Simulation summary

rhombohedral ZnCd<sub>6</sub>S<sub>4</sub>Se<sub>3</sub> (R3m, #160), V<sub>Se</sub>[0] (site 3 of 3), 42-atom cell | vdW-DF3-opt2 | computed widest gap near the Fermi level 0.663 eV | computed gap between filled and empty levels 0.663 eV
monoclinic K<sub>3</sub>SiTe<sub>3</sub> (C2/m, #12), Sb<sub>Si</sub>, 1 in 4 | r2SCAN+D4 | computed widest gap near the Fermi level 0.928 eV | computed gap between filled and empty levels 0.000 eV